Simulation summary

nitrogen-containing SiO₂ on the (001) surface of silicon, Si atom (bonded to 4 Si at 2.35 to 2.36 Å; 8.7 Å into the Si from the interface) in a stack by r2SCAN ΔSCF on HSE06 geometries (remark: atoms' shifts narrowly missed their lab check; one small model of the interface; the frozen core made Si's shifts 12% too large in test molecules) -> Si 2p core-electron binding energy shift (ΔCEBE), with the average inside the silicon set to zero 0.00 eV